Simulation summary

compound; space group; case; functional; remark; result
pristine AlN(101̄0); -; "reaction AsH3(g) → AsH2* + H* (dissociative adsorption; AsH2 goes to the Al atom and H to the N atom) at two bonded surface atoms (bare Al and bare N), 1.23 nm² surface cell"; HSE06-D3(BJ)//r²SCAN+rVV10; r2SCAN+rVV10 missed its lab check on barriers; "energy barrier relative to the adsorbed reactants 0.85 eV; ΔETS (vs. separated reactants) -0.30 eV; reverse activation barrier Ea,r 2.17 eV"
substitutional Ir replacing one Si atom at a depth of 0.3 Å beneath the Si-terminated C49-TiSi₂(021) surface; -; axes labelled so that a < c < b; rev-vdW-DF2; the real surface would probably be partly covered by its own adatoms; "vertical position of Ir above the clean surface's outermost atoms -0.54 Å; off-center displacement of Ir 0.63 Å; shortest d(Ir–Si) 2.49 Å; shortest d(Ir–Ti) 2.55 Å; QTAIM charge of Ir -1.27 e; largest host-lattice atomic displacement u_max 0.32 Å"
amorphous mixed oxide of indium, gallium and zinc in the atomic proportions 2:1:3; -; "Ga atom (bonded to 4 O; 2.53 Å from the defect) at an O vacancy holding two H (charge 0; as two H on metals; the missing O was bonded to 1 Ga and 3 Zn; nearest metals Zn at 1.9 Å, Zn at 2.0 Å, Zn at 2.5 Å, Ga at 3.2 Å and Zn at 3.3 Å)"; HSE06 on r²SCAN geometries; "such values missed their lab check; a learned potential made the glass; the sign means little, as η is near 1"; ⁷¹Ga quadrupole coupling constant (C_Q) -23.5 MHz
monoclinic HfO₂; P2₁/c, no. 14; C dopant on an O site neighboring a Ta dopant on a Hf site (C_O–Ta_Hf), charge -1, on the O site with 4 Hf at 2.14 to 2.25 Å, atom: Hf with 6 O at 2.06 to 2.28 Å and 1 C at 2.17 Å, 2.2 Å from the defect; HSE06 ΔSCF on r²SCAN geometries; "such values missed their lab check, which had only other elements; the frozen core may make Hf's shifts 10 to 20% too large"; Hf 4f core-level binding energy shift from the defect-free crystal -0.98 eV
RuSi; Pm-3m; Ar trapped at a vacancy of Si, Ar next to 8 Ru and 6 Si, including the vacancy's formation, Ar taken from Ar gas, removed Si referred to the pure element; r²SCAN; not checked against measurements; "solution energy E_sol excluding zero-point energy 7.42 eV; ZPE-corrected solution energy 7.47 eV"
yttrium-doped tetragonal HfO₂ (space group P42/nmc) with Y on 12.5% of its cation sites and compensating vacancies on 3.12% of its O sites; -; polar-phase (111) in-plane lattice, ε∥ = +2%, this phase in its lowest-energy epitaxial orientation, single quasirandom Hf₂₈Y₄O₆₂ supercell; HSE06 on r²SCAN+rVV10 geometries; "not checked against measurements; the tetragonal cell is distorted, and is tetragonal only on average"; "highest occupied electronic level measured from that of the polar Pca2_1 film, with energies lined up at the anions 0.03 eV; conduction band minimum relative to that of the polar Pca21 film (aligned at the anions) 0.50 eV"
transition state of the gas-phase ligand exchange Pt(CH3)2(cod) + SiH(CH3)3 → PtH(CH3)(cod) + Si(CH3)4; -; "singlet path, step 1 of 2; cod: 1,5-cyclooctadiene"; ωB97X-D3(BJ); -; "imaginary frequency magnitude 80 cm⁻¹; additional inter-reactant Pt–Si bond distance 2.81 Å; Pt-Si Mayer bond order (extra bond between the reactants) 0.25; q_Hirshfeld (first reactant fragment) -0.01 e"
HCl* on Si-terminated IrSi(011) (b < a < c) at a preadsorbed Cl coverage of 8.9 nm⁻²; -; 1.57 nm² surface supercell; RPBE//rev-vdW-DF2; the same calculation in rev-vdW-DF2 missed its lab check on clean surfaces; "energy of adsorption (negative = exothermic) 0.05 eV; change in adsorption energy relative to the clean surface (positive = weaker binding) 0.05 eV"
SiHI₂ on the Ni/Si-terminated (111) surface of NiSi at an initial Cl coverage of 6.9 atoms nm⁻²; -; 1.16 nm² surface supercell; r²SCAN+rVV10//rev-vdW-DF2; "the same calculation in rev-vdW-DF2 missed its lab check on clean surfaces; an adsorbed state may be short-lived"; change in adsorption energy relative to the clean surface (positive = weaker binding) 1.21 eV
TiO₂(101) (anatase, clean surface); -; ordered monolayer of the carboxylic acid C13H23F3O2 (R-COOH → RCOO* + H*, R = 12,12,12-trifluorododecyl, H* on a surface anion); BEEF-vdW on rev-vdW-DF2 geometries; "this kind of calculation missed its lab check; at one density or more, protons moved, so the layer isn't quite the equation's product"; surface coverage that minimizes the energy per molecule (out of 2.58, 3.45 and 3.88) 3.45 molecules/nm²
diffusion of the Al self-interstitial along the coincidence interface of RuAl(110) with N-terminated TiN(111); -; 13:21 heterointerface supercell, azimuthal angle 11.3°, misfit strain of 1.7% and -1.2% accommodated in TiN; r²SCAN; "this method missed its lab check; an idealized interface; the defect's lowest form includes an antisite, and might come apart; a path might leave an antisite behind"; "migration barrier along the easiest direction, referenced to bulk 1.30 eV; migration barrier in the easiest direction minus the bulk's, plus the segregation energy -1.23 eV"
α-phase Ga₂O₃ (space group R-3c) with 6.25% of the Ga atoms replaced by In (2.6×10²¹ cm⁻³); -; neutral dopants on a regular lattice, r2SCAN cell of the dopant-free crystal, SOC off; r²SCAN; not checked against measurements; free-carrier-to-dopant ratio n_free/N_dop (carriers in host bands) 0.00
Si; Fd3̄m, no. 227; V interstitial at the interstitial-type Frank partial dislocation, Burgers vector 1/3⟨111⟩, line along ⟨110⟩, fault plane (111), core structure: 5/7 ring, with every atom fourfold, one defect per 15.4 Å of line; HSE06 on r²SCAN geometries; not checked against measurements; "ground-state charge of the core-segregated defect with EF at the middle of the band gap 0.00 e; stable q (bulk site, EF − EV = Eg/2) 1 e; charge transition level ε(+2/+1) at the dislocation core, relative to the bulk VBM 0.38 eV; charge transition level ε(+1/0) at the dislocation core, relative to the bulk VBM 0.43 eV; charge transition level ε(+2/+1) in the bulk, relative to the VBM 0.44 eV; charge transition level ε(+1/0) in the bulk, relative to the VBM 1.00 eV"
O interstitial near the amorphous Al₂O₃/amorphous In₃GaZn₂O₈ interface; -; depth 2.6 Å in amorphous In₃GaZn₂O₈ measured from interface 2, bonds to 1 O and 1 Zn in the +1 charge state and to 1 Ga, 1 In and 1 Zn in the -2 state; HISS; "one site in one model; shallow levels aren't counted; its depth differs with its charge"; "stable charge state at the a-In₃GaZn₂O₈ VBM 1 e; equilibrium charge state at EF = EC in a-In₃GaZn₂O₈ -2 e"
[Co(C₂H₃O₂)(OH)(H₂O)₄]⁺ in aqueous solution; -; "octahedral, singlet, ligand bound by 1 carboxyl O; ligand, in any protonation state: acetate"; B3LYP-D4/C-PCM with no outer waters; -; "Co–O coordination distance for the bound carboxyl group 1.889 Å; length of the Co–O(H) bond 1.837 Å; minimum Co–O(H2O) bond distance 1.911 Å; longest Co–water bond distance 1.996 Å"
product complex of the gas-phase ligand exchange Rh(acac)(cod) + AlCl3 → Rh(cod)Cl + Al(acac)Cl2; -; "singlet; acac: acetylacetonate, cod: 1,5-cyclooctadiene"; ωB97M-V//ωB97X-D3(BJ); not checked against measurements; H(298 K) − ΣH(free reactants, 298 K) -199.0 kJ mol⁻¹
zincblende ZnO with 8.33% Y and 4.17% charge-compensating vacancies on the cation sublattice; -; σ = 0, single SQS configuration, Zn₄₂Y₄O₄₈; LDA; not checked against measurements; a-axis length 4.494 Å
4H-SiC; -; Se dopant on a C site (Se_C), 4H polytype, charge +1, spin 1/2, on the hexagonal site of C, about Cs symmetry, nucleus: Se with 4 Si at 2.24 to 2.35 Å, part of the defect, 2.35 Å from the atom with the most spin; r²SCAN on HSE06 geometries; -; local spin population from Voronoi analysis 0.020 electrons
bixbyite In2O3; Ia-3; C on O's site next to F on O's site, charge -1, C1 symmetry, local vibrational mode: the highest of 3; RPBE at r²SCAN's lattice; its lab check passed, but had no case like this; vibrational frequency in the harmonic approximation 752 cm⁻¹
α-quartz SiO₂; -; N dopant on an O site neighboring the Li interstitial (N_O–Liᵢ), spin-polarized, total moment 1 μB at charge state -1 and 0 μB at charge state -2, not the lowest-energy structure but a metastable one at charge state -1; r²SCAN; "one charge is never the lowest (negative U); the pair isn't bound at some charges; this method missed its lab check"; "ε(-/2-) − Ev 6.04 eV; Ec − ε(-/2-) 0.57 eV"
gas-phase oxidative addition of SiHCl₃ to PtCl₂(CO)₂ to form PtH(SiCl₃)Cl₂(CO)₂; -; -; PW6B95-D3(BJ)//ωB97X-D3(BJ); the same calculation in ωB97M-V missed its lab check on activation energies; enthalpy barrier at 298 K with respect to the free reactants on the singlet potential energy surface 111.0 kJ mol⁻¹
previously adsorbate-free (110) face of GaAs loaded with 2.2 HBr per square nanometer; -; surface unit cell of 1.35 nm²; r²SCAN+rVV10; from a provisional projection; "mean ICOHP in the starting surface of the gallium–arsenic back bonds that remain intact, surface Ga subsequently bonded to 1 added Br -5.45 eV; final-state average ICOHP of the unbroken back bonds to As of surface Ga atoms having 1 added Br neighbors -4.87 eV"
bare TiN (100) substrate; -; "In atom (in CH3In; bonded to C, and to 2 Ti of the surface) of the adsorbed product of the step InMe2* → InMe* + Me* (earlier: InMe3 dissociates at its bond to Me), at a coverage of 0.86/nm²"; r²SCAN on r²SCAN+rVV10 geometries; "the program warned about the relaxation's electronic state; the product may have lower forms"; "Bader atomic charge q(In) in the electronic ground state 0.53 e; Bader charge on In in the core-hole state, including the charge of the hole 0.62 e; core-hole-induced increase in the adsorbate's Bader electron count (overestimates CT) 0.89"
bare monoclinic ZrO2(-111); -; band of the symmetric Si-C stretch of CH3 bonded to Si (one mode per cell) at the reacting site after the step SiMe3(NMe2) → SiMe3* + NMe2*, 1.3 nm² cell; PBEsol; "such values missed their lab check in r2SCAN+rVV10; the product may have lower forms"; vibrational frequency in the harmonic approximation 611 cm⁻¹
Sb₂Te₃; -; primary knock-on tellurium atom, tetradymite structure, 6-fold coordinated by Sb, 140-atom supercell at 0 K, r2SCAN+rVV10 lattice constants, recoil ~3° from [101̄0] and 36° from a bond direction, impact parameter 1.9 Å with the Sb atom 2.6 Å ahead; r²SCAN molecular dynamics; not checked against measurements; minimum recoil energy to leave any persistent lattice defect 10.4 eV
indium gallium oxide (amorphous, 1 In per 5 Ga); -; "O atom (bonded to 3 Ga; 3.25 Å from the defect) at an O vacancy (charge +2; the missing O was bonded to 3 Ga; nearest metals Ga at 1.8 Å, Ga at 1.9 Å, Ga at 3.3 Å, Ga at 3.5 Å and Ga at 3.6 Å)"; r²SCAN; "not checked against measurements; a learned potential made the glass; includes a lasting rearrangement of the glass; without the cell's charged background, about 0.2 eV higher per unit of positive charge; with the core hole its sign may differ"; "initial-state chemical shift of the O 1s binding energy from its mean in the defect-free film 0.10 eV; ΔEB(O 1s, initial state) with respect to the same site in the defect-free cell 0.01 eV"
the reaction Zn(C2H5)Cl* → Zn(C2H5)* + Cl* on Co(0001); -; -; harmonic transition-state theory on r²SCAN+rVV10//rev-vdW-DF2; "the same calculation in rev-vdW-DF2 missed its lab check on barriers; no saddle, as the path falls straight to the products; a reactant or product has no intact minimum"; base-10 logarithm of the per-site reverse rate constant in s⁻¹ at 300 °C and unit coverages 2.9
reaction chd* → cyclo[CH2CHCHCHCHCH]* + H* on Ru(0001) precovered with 3.1 Me-amd per nm²; -; 1.59 nm² cell, Me-amd: N,N'-dimethylacetamidinate, chd: 1,3-cyclohexadiene; harmonic transition-state theory on optB88-vdW//rev-vdW-DF2; "the same calculation in rev-vdW-DF2 missed its lab check on clean surfaces' barriers; any barrier to entering the layer is left out; may be too fast, as any rise to the separated fragments isn't counted"; log10 of the probability of reaction per impinging gas molecule at 300 °C, provided the layer does not block it -8.9
interstitial O near SiO₂ on the (0001) and (000-1) faces of 4H-SiC; -; 0.6 Å into the amorphous SiO2 from interface 2, the C face, (000-1), of 4H-SiC against SiO2, bonded to 2 Si at charge 0, bonded to 2 Si at charge -2, Fermi level at the VBM of 4H-SiC, against O2 molecules; HISS; "one site in one model; includes a wider rearrangement of the stack; its rebonding leaves an atom further out short of a bond; the defect moves or rebonds away from this site; not checked against measurements"; defect formation energy in charge state -1 0.87 eV
hydroxylated wurtzite ZnO(101̄0) (OH_t 3.0 nm⁻², OH_br 3.0 nm⁻², H₂O 3.0 nm⁻²); -; "Si atom (in C3H9Si; bonded to 3 C, and to O of the surface) of reacted SiMe3Cl (split into C3H10OSi (with OH from the slab, with no bond to the surface) and Cl (on Zn)), at a coverage of 0.75/nm²"; PBEsol ΔSCF on r²SCAN+rVV10 geometries; "not checked against measurements; other products may be lower"; Si 2p3/2 photoelectron line shift in binding energy, with Si coordinated to 3 C and one Cl in TMCS vapor set to zero -1.30 eV
ordered Hf₀.₅Zr₀.₅O₂; Pc, no. 7; W dopant on a Hf site neighboring the H interstitial (W_Hf–Hᵢ), spin-polarized, total moment 2 μB at charge state -1 and 1 μB at charge state -2, not the lowest-energy structure but a metastable one at charge state -1; HSE06; "the host also self-traps holes; such barriers missed their lab check, and real ones can be far lower"; Marcus barrier height for hole trapping at the defect with charge -2 2.32 eV
bare Cu(111); -; "reaction Cl* + H* → HCl (ligand's removal by adsorbed hydrogen; following HCl → Cl* + H*), 0.88 nm² cell"; transition-state theory on r²SCAN+rVV10; "not checked against measurements; the products lie above the transition state"; "log k (base 10, s⁻¹), 100 °C -6.3; log k (base 10, s⁻¹), 200 °C -2.0; log k (base 10, s⁻¹), 300 °C 0.8; log k (base 10, s⁻¹), 400 °C 2.8"